First-principles data

Compound, Symmetry, Case, Method, Result
NbRbTe2, "P63/mmc, #194", (10-11) facet, DFT-r2SCAN, surface energy 0.30 J/m²
AuFe2Pd, "Pmma, #51", -, DFT-r2SCAN, calculated band gap 0.00 eV
B2Th, "P6/mmm, #191", (10-11) facet, DFT-r2SCAN, work function 3.01 eV
Cs10Si4Te3, "R3m, #160", -, r2SCAN+rVV10, formation energy -0.72 eV per atom
HgBe2Te3, Cmc21, -, r2SCAN+rVV10, volume 25.9 Å³ per atom
Mg7Nb18O36, "Pm, #6", -, DFT-PBEsol, volume 11.6 Å³ per atom
AlCoO3, "R3c, #161", -, TASK, calculated excess of the least direct gap over the band gap in TASK 0.01 eV
Co7Zn2, "C2/m, #12", -, DFT-r2SCAN, shear modulus 73 GPa; Young's modulus 194 GPa